Relaxed structures from a DFT study of Ti on Ga's site at the As core of the 90° Shockley partial in GaAs (F-43m)

They can include metastable forms and reference structures, such as a clean host or a free molecule. Learned potentials proposed many of the starting structures, and made any amorphous part.

The defect in the dipole's cell (As288Ga287Ti, charge -2, net moment 1 μB), relaxed in r2SCAN:
576
Lattice="19.6274 -19.6999 0.0151 21.968 19.6999 -0.0305 0 0 16.0337" pbc="T T T"
As 20.427 -16.828 0.027
Ga 22.716 -16.004 0.021
As 15.682 -13.526 0.023
As 22.617 -13.548 0.014
Ga 17.999 -12.708 0.021
As 10.985 -10.244 0.023
As 17.97 -10.246 0.014
Ga 20.288 -9.432 0.009
As 20.323 -6.973 0.007
Ga 29.451 -6.273 0.007
Ga 22.64 -6.151 0.001
Ga 8.594 -6.116 0.022
Ga 15.703 -6.133 0.003
As 29.467 -3.862 -0.007
As 8.501 -3.659 0.024
As 22.766 -3.694 -0.002
Ga 3.803 -2.868 0.025
Ga 18.192 -2.863 -0.001
As 31.481 -0.647 0.015
As 18.539 -0.42 -0.002
As 38.095 -0.415 0.033
Ga 1.102 0.412 0.041
As 21.155 2.872 -0.007
As 35.429 2.86 0.032
As 14.366 3.003 -0.01
Ga 23.496 3.698 -0.007
Ga 37.74 3.708 0.008
Ga 16.648 3.756 -0.002
As 30.628 6.076 0.015
As 16.715 6.192 0.002
As 23.596 6.157 -0.005
Ga 19.008 7 -0.005
Ga 25.932 6.961 0
Ga 32.951 6.964 0.008
As 19.021 9.448 0.002
As 25.954 9.427 -0.001
Ga 14.421 10.231 0.02
Ga 21.32 10.27 -0.005
Ga 28.281 10.25 0.011
As 21.273 12.724 -0.002
As 28.247 12.718 -0.001
Ga 16.647 13.534 0.017
Ga 23.578 13.543 -0.006
As 23.466 15.998 -0.008
Ga 18.797 16.831 0.012
As 36.159 -3.715 0.055
Ga 31.726 -3.031 0.065
As 3.446 -0.417 0.09
Ga 7.909 0.397 0.065
Ga 35.722 0.388 0.116
Ga 30.646 3.569 0.074
As 14.378 12.671 0.057
Ga 13.889 0.621 0.27
Ga 11.646 0.611 1.305
Ga 12.177 -6.046 1.948
As 12.239 -3.564 1.856
Ga 24.335 0.412 1.933
As 10.975 2.933 1.897
Ga 8.705 7.01 1.946
As 16.977 -16.812 2.033
Ga 19.277 -15.987 2.031
As 19.17 -13.532 2.022
As 26.047 -13.51 1.991
Ga 14.49 -12.714 2.028
Ga 21.473 -12.716 2.016
As 21.437 -10.261 2.011
As 28.305 -10.261 1.985
As 14.478 -10.237 2.016
Ga 30.617 -9.503 1.999
Ga 9.82 -9.389 2.033
Ga 16.808 -9.418 2.02
Ga 23.737 -9.435 2.008
As 30.595 -7.083 2
As 16.843 -6.952 2.022
As 23.764 -6.984 2.005
As 9.828 -6.895 2.021
Ga 26.07 -6.175 1.997
Ga 19.179 -6.144 2.013
As 5.021 -3.672 2.035
As 19.306 -3.686 2.016
As 26.169 -3.725 1.993
Ga 21.645 -2.855 1.998
Ga 28.469 -2.897 1.99
Ga 14.683 -2.805 1.98
As 29.021 -0.5 1.994
As 21.972 -0.408 1.987
Ga 17.503 0.415 2.028
Ga 39.263 0.428 2
As 31.853 2.682 2.049
As 4.238 2.87 2.009
As 17.724 2.873 2.001
As 24.661 2.862 1.983
Ga 27.053 3.642 1.985
Ga 34.167 3.638 2.03
Ga 20.03 3.702 1.999
Ga 6.492 3.75 1.967
Ga 13.217 3.823 1.968
As 27.109 6.12 1.994
As 34.137 6.126 2.007
As 13.274 6.241 1.998
As 20.134 6.159 1.999
Ga 29.465 6.914 2.027
Ga 15.576 6.996 2.004
Ga 22.446 6.986 1.998
As 15.577 9.432 2.014
As 22.474 9.445 2
As 29.473 9.413 2.011
Ga 17.864 10.261 2.004
Ga 24.792 10.267 2
As 17.816 12.709 2.006
As 24.759 12.73 2
Ga 20.103 13.538 2.001
Ga 27.078 13.566 2.005
As 19.987 15.989 1.996
Ga 22.269 16.819 1.992
As 21.955 19.275 1.999
Ga 32.853 -6.205 2.079
As 32.783 -3.764 2.14
Ga 7.341 -2.792 2.071
Ga 35.009 -2.814 2.051
As 15.212 -0.396 2.059
As 34.449 -0.418 2.068
Ga 4.646 0.421 2.077
As 7.031 -0.339 2.21
Ti 31.688 0.107 2.292
As 11.757 -0.358 3.636
Ga 27.701 0.349 3.84
Ga 11.19 -2.747 3.917
Ga 35.812 0.411 3.896
Ga 9.862 3.801 3.928
As 9.85 6.232 3.942
As 20.437 -16.824 4.034
Ga 22.728 -15.998 4.032
As 15.691 -13.525 4.027
As 22.619 -13.546 4.021
Ga 18.006 -12.709 4.026
Ga 24.91 -12.724 4.01
As 10.983 -10.256 4.033
As 24.864 -10.279 4.008
As 17.975 -10.25 4.019
Ga 27.16 -9.479 3.995
Ga 13.305 -9.382 4.012
Ga 20.291 -9.436 4.016
As 20.325 -6.979 4.012
As 27.155 -7.049 4.001
As 13.322 -6.892 3.989
Ga 29.463 -6.326 4.004
Ga 22.638 -6.152 4.006
Ga 15.679 -6.103 4.024
Ga 8.671 -6.001 4.032
As 29.444 -3.922 3.984
As 22.756 -3.699 4
As 36.203 -3.723 4.004
As 15.775 -3.637 4.032
As 8.697 -3.492 4.038
Ga 3.777 -2.879 4.028
Ga 25.074 -2.879 3.985
Ga 18.159 -2.845 4.016
As 3.441 -0.423 4.03
As 25.37 -0.433 3.962
As 38.164 -0.412 3.998
Ga 1.121 0.419 4.014
Ga 14.057 0.399 4.047
Ga 20.868 0.423 4.018
As 28.192 2.787 4.001
As 14.291 2.872 3.955
As 21.165 2.874 3.998
As 35.447 2.869 4.013
As 7.577 2.997 3.996
Ga 30.644 3.503 4.042
Ga 16.587 3.688 3.998
Ga 23.505 3.698 3.984
Ga 37.754 3.714 4.004
As 30.63 6.033 4.04
As 16.686 6.144 4.004
As 23.607 6.162 3.994
Ga 32.95 6.947 4.01
Ga 12.142 7.02 4
Ga 18.985 6.97 4.001
Ga 25.943 6.977 3.99
As 12.131 9.444 4.004
As 19.008 9.424 4.002
As 25.976 9.451 3.998
Ga 14.431 10.23 4.016
Ga 21.308 10.255 4.003
Ga 28.309 10.291 4.003
As 14.402 12.663 4.032
As 21.265 12.711 4.003
As 28.307 12.78 4.001
Ga 16.669 13.529 4.007
Ga 23.567 13.532 4.002
As 23.448 15.987 3.998
Ga 18.835 16.832 3.999
As 18.519 -0.402 4.074
Ga 31.649 -3.017 4.216
Ga 8.071 0.607 4.296
As 31.148 -0.634 4.795
Ga 10.309 0.599 5.332
As 28.834 -0.634 5.762
As 10.946 2.922 5.909
As 16.971 -16.817 6.042
Ga 19.275 -15.994 6.041
As 19.167 -13.536 6.033
As 26.047 -13.506 6.028
Ga 14.51 -12.7 6.027
Ga 21.472 -12.722 6.028
As 21.432 -10.266 6.022
As 28.311 -10.261 5.998
As 14.485 -10.229 6.013
Ga 30.613 -9.479 6.024
Ga 9.818 -9.392 6.032
Ga 16.815 -9.42 6.021
Ga 23.733 -9.443 6.011
As 30.608 -7.054 6.027
As 16.851 -6.96 6.014
As 23.752 -6.995 6.012
As 9.825 -6.899 6.034
Ga 26.057 -6.203 6.006
Ga 19.184 -6.148 6.014
Ga 12.171 -6.048 6.013
As 26.119 -3.761 6.003
As 4.995 -3.702 6.023
As 19.312 -3.693 6.008
As 12.225 -3.56 6.011
Ga 28.422 -3.033 5.973
Ga 21.649 -2.862 6.004
Ga 35.091 -2.914 6.018
Ga 7.301 -2.812 6.021
As 34.848 -0.452 5.953
As 21.984 -0.415 6.008
Ga 24.307 0.432 5.971
Ga 39.298 0.428 5.989
As 4.234 2.875 6.024
As 17.703 2.869 6.008
As 24.641 2.878 5.993
Ga 13.237 3.714 5.97
Ga 20.023 3.691 5.999
Ga 27.014 3.678 5.967
Ga 34.258 3.681 6.034
Ga 6.499 3.754 6.025
As 27.093 6.146 5.998
As 13.262 6.163 5.987
As 20.129 6.152 6.004
As 34.16 6.152 6.017
Ga 29.446 6.94 6.009
Ga 8.712 7.002 5.963
Ga 15.558 6.971 6.006
Ga 22.444 6.975 5.998
As 15.571 9.414 6.015
As 22.47 9.434 6.005
As 29.465 9.43 6.009
Ga 17.864 10.24 6.004
Ga 24.788 10.252 6.002
As 17.825 12.687 5.999
As 24.749 12.713 6.003
Ga 20.109 13.534 6.008
Ga 27.065 13.543 5.999
As 19.999 15.987 6.002
Ga 22.282 16.824 6.007
As 22.009 19.287 6.009
Ga 32.905 -6.28 6.069
As 32.882 -3.855 6.122
Ga 14.638 -2.776 6.059
As 6.749 -0.402 6.102
Ga 4.468 0.411 6.068
Ga 17.327 0.424 6.071
As 31.939 2.792 6.121
As 14.933 -0.327 6.199
Ga 32.593 0.397 6.436
As 10.197 -0.386 7.644
Ga 10.81 -2.773 7.919
As 25.476 -0.421 7.925
Ga 27.865 0.402 7.857
Ga 35.928 0.379 7.946
Ga 9.875 3.769 7.928
As 20.437 -16.825 8.047
Ga 22.725 -15.997 8.041
As 15.682 -13.529 8.038
As 22.627 -13.539 8.032
Ga 18.001 -12.709 8.037
Ga 24.908 -12.679 8.02
As 10.981 -10.25 8.041
As 17.968 -10.248 8.031
As 24.88 -10.237 8.017
Ga 13.312 -9.413 8.02
Ga 20.287 -9.433 8.026
Ga 27.184 -9.437 8.002
As 20.32 -6.974 8.024
As 27.202 -6.992 8.01
As 13.352 -6.939 7.995
Ga 22.637 -6.151 8.017
Ga 29.509 -6.203 8.023
Ga 8.591 -6.114 8.039
Ga 15.7 -6.135 8.021
As 29.565 -3.752 8.01
As 36.226 -3.785 8.011
As 8.498 -3.658 8.042
As 15.829 -3.679 8.014
As 22.755 -3.692 8.013
Ga 3.806 -2.871 8.045
Ga 18.189 -2.863 8.017
Ga 25.076 -2.864 7.998
As 18.538 -0.419 8.017
As 38.236 -0.432 8.01
Ga 20.863 0.425 7.998
As 28.194 2.844 7.963
As 35.454 2.824 8.036
As 7.631 2.877 8.006
As 21.154 2.875 8.008
As 14.367 3.001 8.007
Ga 23.493 3.701 7.999
Ga 37.76 3.709 8.025
Ga 16.649 3.757 8.012
As 30.609 6.099 8.025
As 9.844 6.202 7.961
As 16.715 6.193 8.012
As 23.593 6.159 8.008
Ga 12.142 6.979 7.989
Ga 19.009 7 8.01
Ga 25.929 6.964 8.008
Ga 32.944 6.955 8.016
As 12.136 9.407 7.996
As 19.02 9.448 8.014
As 25.951 9.429 8.013
Ga 14.433 10.204 8.028
Ga 28.279 10.249 8.016
Ga 21.322 10.265 8.012
As 21.275 12.719 8.014
As 28.245 12.718 8.011
Ga 16.685 13.476 8.009
Ga 23.58 13.539 8.012
As 23.469 15.994 8.011
Ga 18.848 16.803 8.014
As 3.462 -0.418 8.117
Ga 1.127 0.416 8.073
Ga 7.905 0.396 8.084
Ga 30.605 3.61 8.051
As 14.407 12.636 8.06
Ga 31.882 -3.027 8.177
Ga 13.891 0.62 8.288
As 32.456 -0.646 8.694
Ga 11.647 0.609 9.322
As 34.707 -0.611 9.825
As 12.239 -3.564 9.873
As 28.745 -0.473 9.915
As 10.975 2.93 9.913
As 19.172 -13.533 10.039
As 26.047 -13.51 10.009
Ga 14.47 -12.746 10.041
Ga 21.476 -12.715 10.033
As 14.465 -10.26 10.032
As 21.439 -10.26 10.027
As 28.305 -10.263 10.002
Ga 30.615 -9.513 10.011
Ga 9.819 -9.387 10.048
Ga 16.798 -9.432 10.036
Ga 23.74 -9.432 10.023
As 30.603 -7.09 10.014
As 16.837 -6.962 10.039
As 23.766 -6.981 10.018
As 9.827 -6.894 10.037
Ga 26.072 -6.172 10.009
Ga 19.173 -6.149 10.029
Ga 12.176 -6.046 9.964
As 19.301 -3.689 10.033
As 26.162 -3.717 10.001
Ga 35.106 -3.029 10.033
Ga 21.639 -2.855 10.015
Ga 28.471 -2.931 10.005
Ga 14.684 -2.804 9.998
As 21.974 -0.408 10.002
Ga 17.508 0.417 10.049
Ga 24.336 0.422 9.953
Ga 39.276 0.429 10.029
As 4.239 2.869 10.03
As 17.726 2.876 10.018
As 24.65 2.87 9.998
Ga 34.153 3.562 10.026
Ga 6.493 3.75 9.985
Ga 20.033 3.704 10.019
Ga 27.031 3.653 10.004
Ga 13.218 3.819 9.984
As 27.099 6.128 10.01
As 34.103 6.071 10.016
As 13.276 6.236 10.014
As 20.133 6.162 10.019
Ga 29.445 6.941 10.038
Ga 8.705 7.008 9.962
Ga 15.581 6.986 10.02
Ga 22.448 6.984 10.018
As 15.584 9.418 10.031
As 22.473 9.444 10.021
As 29.465 9.43 10.024
Ga 17.87 10.25 10.025
Ga 24.791 10.263 10.02
As 17.824 12.696 10.03
As 24.757 12.727 10.022
Ga 20.111 13.527 10.022
Ga 27.076 13.562 10.023
As 19.997 15.978 10.022
Ga 22.277 16.814 10.016
As 21.963 19.272 10.028
As 16.986 -16.816 10.051
Ga 19.287 -15.987 10.051
Ga 32.892 -6.32 10.104
As 5.019 -3.675 10.057
Ga 7.339 -2.794 10.091
As 15.216 -0.395 10.078
Ga 4.646 0.42 10.107
As 31.702 2.77 10.104
As 32.863 -3.9 10.193
As 7.03 -0.34 10.233
Ga 31.003 0.389 10.323
As 11.758 -0.358 11.653
Ga 11.19 -2.747 11.934
Ga 27.688 0.368 11.945
Ga 9.862 3.797 11.943
As 15.676 -13.543 12.043
As 22.618 -13.548 12.038
Ga 17.997 -12.72 12.04
Ga 24.908 -12.725 12.028
As 10.983 -10.257 12.045
As 17.969 -10.259 12.035
As 24.863 -10.279 12.024
Ga 27.158 -9.479 12.011
Ga 13.304 -9.384 12.027
Ga 20.287 -9.44 12.03
As 20.323 -6.982 12.026
As 27.152 -7.048 12.014
As 13.322 -6.893 12.004
Ga 29.461 -6.331 12.014
Ga 22.636 -6.152 12.02
Ga 15.679 -6.105 12.041
Ga 8.671 -6 12.049
As 29.455 -3.921 11.994
As 22.756 -3.698 12.013
As 15.777 -3.638 12.049
Ga 25.074 -2.875 12.006
Ga 18.161 -2.844 12.035
As 25.365 -0.425 11.992
As 38.079 -0.428 11.973
Ga 20.884 0.421 12.044
Ga 35.7 0.41 11.986
As 28.165 2.811 12.03
As 14.292 2.873 11.973
As 21.168 2.874 12.019
As 35.416 2.858 12.024
As 7.578 2.994 12.013
Ga 16.589 3.689 12.017
Ga 23.509 3.694 12.015
Ga 37.749 3.695 12.013
As 16.686 6.145 12.026
As 9.849 6.227 11.957
As 23.608 6.159 12.017
Ga 32.945 6.946 12.027
Ga 12.14 7.012 12.015
Ga 18.985 6.973 12.024
Ga 25.945 6.972 12.02
As 12.13 9.434 12.017
As 19.005 9.429 12.032
As 25.976 9.447 12.02
Ga 14.439 10.191 12.043
Ga 21.307 10.255 12.027
Ga 28.306 10.293 12.026
As 21.261 12.712 12.032
As 28.306 12.78 12.021
Ga 16.676 13.497 12.043
Ga 23.565 13.531 12.025
As 23.443 15.986 12.027
Ga 18.835 16.818 12.021
As 20.438 -16.827 12.056
Ga 22.729 -15.999 12.051
As 36.215 -3.755 12.072
As 8.697 -3.492 12.055
Ga 3.774 -2.881 12.051
As 3.428 -0.425 12.057
As 18.529 -0.401 12.094
Ga 1.101 0.414 12.054
Ga 14.058 0.399 12.064
Ga 30.58 3.613 12.109
As 30.601 6.101 12.066
As 14.417 12.612 12.075
Ga 31.678 -3.048 12.166
Ga 8.073 0.605 12.316
As 31.171 -0.645 12.534
Ga 10.312 0.599 13.35
As 28.923 -0.626 13.803
As 10.947 2.922 13.926
As 19.158 -13.543 14.048
As 26.043 -13.51 14.045
Ga 14.51 -12.698 14.047
Ga 21.465 -12.726 14.043
As 21.427 -10.269 14.037
As 28.304 -10.27 14.013
As 14.486 -10.228 14.028
Ga 30.606 -9.49 14.034
Ga 9.82 -9.391 14.05
Ga 16.816 -9.419 14.038
Ga 23.729 -9.445 14.026
As 30.588 -7.07 14.04
As 16.854 -6.959 14.03
As 23.749 -6.995 14.025
As 9.827 -6.898 14.049
Ga 26.054 -6.197 14.018
Ga 19.187 -6.148 14.031
Ga 12.173 -6.047 14.028
As 26.125 -3.751 14.014
As 4.997 -3.704 14.043
As 19.318 -3.693 14.025
As 12.227 -3.56 14.026
Ga 28.434 -3.026 13.991
Ga 21.657 -2.861 14.025
Ga 7.302 -2.813 14.039
As 34.776 -0.461 14.041
As 22.005 -0.417 14.036
Ga 24.34 0.422 14.033
Ga 39.178 0.414 14.031
As 4.234 2.873 14.042
As 17.704 2.869 14.027
As 24.647 2.871 14.027
Ga 13.237 3.716 13.987
Ga 20.025 3.69 14.02
Ga 27.02 3.664 14.033
Ga 6.499 3.751 14.041
As 27.097 6.137 14.031
As 13.261 6.164 14.006
As 20.13 6.151 14.025
As 34.16 6.161 14.032
Ga 8.709 6.995 13.977
Ga 15.558 6.969 14.032
Ga 22.446 6.973 14.021
As 22.471 9.433 14.026
As 29.464 9.44 14.037
Ga 17.858 10.25 14.037
Ga 24.789 10.251 14.024
As 24.749 12.711 14.023
Ga 20.097 13.543 14.035
Ga 27.065 13.541 14.02
As 19.977 16.001 14.042
Ga 22.264 16.829 14.031
As 21.931 19.286 14.026
As 16.951 -16.822 14.059
Ga 19.263 -16.002 14.055
Ga 32.883 -6.292 14.078
As 32.84 -3.873 14.116
Ga 35.042 -2.921 14.062
Ga 14.639 -2.776 14.075
As 6.75 -0.403 14.12
Ga 4.469 0.409 14.086
Ga 17.329 0.424 14.088
As 31.918 2.828 14.091
Ga 34.235 3.694 14.061
Ga 29.441 6.956 14.061
As 15.57 9.411 14.053
As 17.812 12.702 14.054
As 14.934 -0.326 14.215
Ga 32.515 0.43 14.208
As 10.199 -0.386 15.66
Ga 10.812 -2.773 15.935
Ga 9.876 3.771 15.945
Ga 24.897 -12.694 16.036
As 24.86 -10.257 16.033
Ga 27.16 -9.469 16.017
Ga 13.316 -9.408 16.037
As 27.155 -7.037 16.024
As 13.354 -6.934 16.011
As 15.831 -3.677 16.03
Ga 25.089 -2.862 16.026
As 25.535 -0.432 15.98
Ga 27.982 0.337 15.996
Ga 20.864 0.422 16.016
As 28.232 2.807 16.006
As 7.633 2.878 16.022
As 9.843 6.204 15.978
Ga 12.141 6.985 16.006
As 12.13 9.414 16.014
